1. amorphous In-Ga-Zn-O (In:Ga:Zn = 3:1:1), O atom (bonded to 2 In and 1 Ga; 3.35 Å from the defect) at interstitial H (charge +1; as a hydroxyl; nearest metals In at 2.6 Å, Ga at 2.7 Å, In at 2.7 Å, In at 2.8 Å and In at 2.8 Å): r2SCAN (remark: such values missed their lab check; a learned potential made the glass) ¹⁷O quadrupolar coupling constant C_Q 5.88 MHz, η_Q 0.45
2. amorphous In-Ga-Zn oxide (In:Ga:Zn = 4:1:1), O atom (bonded to 4 In; 3.80 Å from the defect) at interstitial H (charge +1; as a hydroxyl; nearest metals In at 2.7 Å, Zn at 2.7 Å, Zn at 2.8 Å, In at 2.8 Å and In at 2.9 Å): r2SCAN (remark: such values missed their lab check; a learned potential made the glass) ¹⁷O quadrupolar coupling constant C_Q -2.65 MHz, η_Q 0.30
3. low-density amorphous InGaZnO4 (4.75 g/cm³), O atom (bonded to 2 In and 1 Zn; to 2 In, 1 Ga and 1 Zn without the defect; 2.49 Å from the defect) at an O vacancy (charge +2; the missing O was bonded to 1 In and 3 Zn; nearest metals Zn at 2.0 Å, Zn at 2.5 Å, In at 2.5 Å, Zn at 2.9 Å and Zn at 3.2 Å): r2SCAN (remark: such values missed their lab check; a learned potential made the glass) ¹⁷O quadrupolar coupling constant C_Q 5.48 MHz, η_Q 0.57
4. amorphous Ga-Zn oxide (Ga:Zn = 1:2), O atom (bonded to 1 Ga and 3 Zn; to 1 Ga and 2 Zn without the defect; 3.34 Å from the defect) at an O vacancy (charge 0; the missing O was bonded to 1 Ga and 3 Zn; nearest metals Zn at 1.7 Å, Zn at 1.8 Å, Zn at 1.9 Å, Ga at 3.0 Å and Zn at 3.2 Å): HSE06 on r2SCAN geometries (remark: such values missed their lab check; a learned potential made the glass; includes a lasting rearrangement of the glass) ¹⁷O quadrupolar coupling constant C_Q -3.55 MHz